{"compound": "SrCuS2O6", "space_group": "P21", "method": "PET-OMat, harmonic, on a structure that the potential relaxed and DFT didn't", "MLIP-predicted lowest ω_opt(Γ) (< 0 if imaginary) [cm-1]": 21, "highest Γ-point phonon frequency without LO-TO splitting (machine-learning potential) [cm-1]": 1167, "lowest phonon frequency at cell-doubling wavevectors from a machine-learning potential (negative if imaginary) [cm-1]": 11, "most negative phonon frequency (MLIP, 0 if no imaginary modes) [cm-1]": 0, "highest phonon frequency from a machine-learned interatomic potential [cm-1]": 1167, "average phonon frequency from a machine-learning interatomic potential [cm-1]": 418}
{"compound": "monoclinic Ge2TeS6", "space_group": "C2", "method": "PET-MAD, harmonic, on a structure that the potential relaxed and DFT didn't", "MLIP-predicted lowest ω_opt(Γ) (< 0 if imaginary) [cm-1]": 26, "highest Γ-point phonon frequency without LO-TO splitting (machine-learning potential) [cm-1]": 468, "lowest phonon frequency at cell-doubling wavevectors from a machine-learning potential (negative if imaginary) [cm-1]": 4, "most negative phonon frequency (MLIP, 0 if no imaginary modes) [cm-1]": 0, "highest phonon frequency from a machine-learned interatomic potential [cm-1]": 473, "average phonon frequency from a machine-learning interatomic potential [cm-1]": 211}
{"compound": "monoclinic Si3BP5", "space_group": "Cm", "method": "PET-MAD, harmonic, on a structure that the potential relaxed and DFT didn't", "MLIP-predicted lowest ω_opt(Γ) (< 0 if imaginary) [cm-1]": 11, "highest Γ-point phonon frequency without LO-TO splitting (machine-learning potential) [cm-1]": 766, "lowest phonon frequency at cell-doubling wavevectors from a machine-learning potential (negative if imaginary) [cm-1]": -17, "most negative phonon frequency (MLIP, 0 if no imaginary modes) [cm-1]": -17, "highest phonon frequency from a machine-learned interatomic potential [cm-1]": 766}
{"compound": "triclinic CuWF8", "space_group": "P-1", "method": "PET-OMat, harmonic, on a structure that the potential relaxed and DFT didn't", "MLIP-predicted lowest ω_opt(Γ) (< 0 if imaginary) [cm-1]": 3, "highest Γ-point phonon frequency without LO-TO splitting (machine-learning potential) [cm-1]": 723, "lowest phonon frequency at cell-doubling wavevectors from a machine-learning potential (negative if imaginary) [cm-1]": -14, "most negative phonon frequency (MLIP, 0 if no imaginary modes) [cm-1]": -14, "highest phonon frequency from a machine-learned interatomic potential [cm-1]": 732}
{"compound": "orthorhombic PdInF5", "space_group": "C2221", "method": "PET-OMat, harmonic, on a structure that the potential relaxed and DFT didn't", "MLIP-predicted lowest ω_opt(Γ) (< 0 if imaginary) [cm-1]": 14, "highest Γ-point phonon frequency without LO-TO splitting (machine-learning potential) [cm-1]": 553, "lowest phonon frequency at cell-doubling wavevectors from a machine-learning potential (negative if imaginary) [cm-1]": 7, "most negative phonon frequency (MLIP, 0 if no imaginary modes) [cm-1]": 0, "highest phonon frequency from a machine-learned interatomic potential [cm-1]": 565, "average phonon frequency from a machine-learning interatomic potential [cm-1]": 227}
{"compound": "monoclinic NiV2O5", "space_group": "C2/c", "method": "PET-OMat, harmonic, on a structure that the potential relaxed and DFT didn't", "MLIP-predicted lowest ω_opt(Γ) (< 0 if imaginary) [cm-1]": 155, "highest Γ-point phonon frequency without LO-TO splitting (machine-learning potential) [cm-1]": 778, "lowest phonon frequency at cell-doubling wavevectors from a machine-learning potential (negative if imaginary) [cm-1]": 90, "most negative phonon frequency (MLIP, 0 if no imaginary modes) [cm-1]": 0, "highest phonon frequency from a machine-learned interatomic potential [cm-1]": 853, "average phonon frequency from a machine-learning interatomic potential [cm-1]": 378}
{"compound": "monoclinic Lu2SnO4", "space_group": "C2/c", "method": "PET-MAD, harmonic, on a structure that the potential relaxed and DFT didn't", "MLIP-predicted lowest ω_opt(Γ) (< 0 if imaginary) [cm-1]": 68, "highest Γ-point phonon frequency without LO-TO splitting (machine-learning potential) [cm-1]": 657, "lowest phonon frequency at cell-doubling wavevectors from a machine-learning potential (negative if imaginary) [cm-1]": 32, "most negative phonon frequency (MLIP, 0 if no imaginary modes) [cm-1]": 0, "highest phonon frequency from a machine-learned interatomic potential [cm-1]": 667, "average phonon frequency from a machine-learning interatomic potential [cm-1]": 291}
{"compound": "monoclinic YMnBO5", "space_group": "C2/c", "method": "PET-OMat, harmonic, on a structure that the potential relaxed and DFT didn't", "MLIP-predicted lowest ω_opt(Γ) (< 0 if imaginary) [cm-1]": -40, "highest Γ-point phonon frequency without LO-TO splitting (machine-learning potential) [cm-1]": 922, "lowest phonon frequency at cell-doubling wavevectors from a machine-learning potential (negative if imaginary) [cm-1]": -42, "most negative phonon frequency (MLIP, 0 if no imaginary modes) [cm-1]": -45, "highest phonon frequency from a machine-learned interatomic potential [cm-1]": 949}